Computed values

## Hf0.5Zr0.5O2 + 6.25 at.% Y (cation basis), orthorhombic Pbca, antipolar, with 1.56% of O sites empty to balance the dopant charge, on a (111) polar-phase template at +1% epitaxial strain, in its own energetically favored orientation, one Hf15Zr15Y2O63 quasirandom configuration
HSE06 on r2SCAN+rVV10 geometries results
remark: not checked against measurements
HOMO energy relative to the polar Pca2_1 film, anion-aligned: -0.09 eV
CBO with respect to the polar Pca21 film, aligned at the anions: 0.10 eV

## HfO2 + 6.25 at.% Al (cation basis), orthorhombic Pbca, antipolar, with 1.56% of O sites empty to balance the dopant charge, on a (111) polar-phase template at -2% epitaxial strain, in its own energetically favored orientation, one Hf30Al2O63 quasirandom configuration
HSE06 on r2SCAN+rVV10 geometries results
remark: not checked against measurements; the polar phase is strongly distorted
HOMO energy relative to the polar Pca2_1 film, anion-aligned: 0.08 eV
CBO with respect to the polar Pca21 film, aligned at the anions: -0.35 eV

## polar o-HfO2 with 3.12% of the cations replaced by Ca and 1.56% of the O sites left vacant as compensation, on a (111) polar-phase template at -2% epitaxial strain, in its own energetically favored orientation, one Hf31CaO63 quasirandom configuration
HSE06 on r2SCAN+rVV10 geometries results
remark: not checked against measurements
HOMO energy relative to the polar Pca2_1 film, anion-aligned: 0.00 eV
CBO with respect to the polar Pca21 film, aligned at the anions: 0.00 eV

## tetragonal (P42/nmc) HfO2 with Ti on 6.25% of the cation sites, clamped to the polar phase's (111) plane at -3% biaxial strain, in its own lowest orientation, one quasi-random Hf30Ti2O64 cell
HSE06 on r2SCAN+rVV10 geometries results
remark: not checked against measurements; the tetragonal cell is distorted, and is tetragonal only on average
HOMO energy relative to the polar Pca2_1 film, anion-aligned: -0.18 eV
CBO with respect to the polar Pca21 film, aligned at the anions: 0.14 eV

## tetragonal (P42/nmc) ZrO2 with Ge on 6.25% of the cation sites, clamped to the polar phase's (111) plane at -1% biaxial strain, in its own lowest orientation, one quasi-random Zr30Ge2O64 cell
HSE06 on r2SCAN+rVV10 geometries results
remark: not checked against measurements
HOMO energy relative to the polar Pca2_1 film, anion-aligned: -0.10 eV
CBO with respect to the polar Pca21 film, aligned at the anions: 0.29 eV

## monoclinic P21/c HfO2, film constrained in plane to the (111) net of the polar phase, biaxially strained by -2%, in its own energetically favored orientation
HSE06 on r2SCAN+rVV10 geometries results
remark: not checked against measurements; the monoclinic phase is strongly distorted
HOMO energy relative to the polar Pca2_1 film, anion-aligned: -0.12 eV
CBO with respect to the polar Pca21 film, aligned at the anions: -0.01 eV

## monoclinic (P21/c) Hf0.5Zr0.5O2 with Gd on 6.25% of the cation sites and compensating vacancies on 1.56% of the O sites, clamped to the polar phase's (111) plane at +2% biaxial strain, in its own lowest orientation, one quasi-random Hf15Zr15Gd2O63 cell
HSE06 on r2SCAN+rVV10 geometries results
remark: not checked against measurements; 4f levels left out
HOMO energy relative to the polar Pca2_1 film, anion-aligned: -0.12 eV
CBO with respect to the polar Pca21 film, aligned at the anions: 0.21 eV

## Hf0.5Zr0.5O2 + 3.12 at.% Mg (cation basis), orthorhombic Pbca, antipolar, with 1.56% of O sites empty to balance the dopant charge, on a (111) polar-phase template at +1% epitaxial strain, in its own energetically favored orientation, one Zr16Hf15MgO63 quasirandom configuration
HSE06 on r2SCAN+rVV10 geometries results
remark: not checked against measurements
HOMO energy relative to the polar Pca2_1 film, anion-aligned: -0.10 eV
CBO with respect to the polar Pca21 film, aligned at the anions: 0.05 eV